Computed values

Within HSE06, Fr2PoO3 (P-3) is found to have a theoretical least direct gap of 4.53 eV, a theoretical band gap with spin-orbit coupling of 4.28 eV and a theoretical least direct gap with spin-orbit coupling of 4.45 eV.